formula	space group	theory	hyperbolic spectral bandwidth Δ(ħω) [eV]	average interband ε₂ between 800 and 2500 nm
intermetallic Ni$_2$Al	No. 62	r2SCAN	0.00	28